Simulation summary

## CoFe6Si (space group No. 166)
r²SCAN with spin-orbit coupling in second variation results
orbital moment of the most magnetic atom in r2SCAN: 0.040 μB

## ZrPdPb (space group P63/mmc)
r²SCANh results
energy of formation: -0.53 eV per atom

## Pb8Te(100) (space group No. 139)
DFT-r2SCAN results
surface energy: 0.28 J/m²

## Mn2TiO6 (space group P-31m)
r²SCAN+U results
energy of formation: -2.30 eV per atom

## B3Nb (space group No. 15)
DFT-HSE06 results
computed band gap: 0.00 eV

## Fe11O24Ti5 (space group No. 1)
r²SCAN+U results
volume: 10.4 Å³ per atom

## AsScSe (space group No. 129)
r²SCAN+rVV10 results
net moment: 0.00 μB per atom

## B2Nb3(101) (space group No. 127)
DFT-r2SCAN results
surface energy: 3.33 J/m²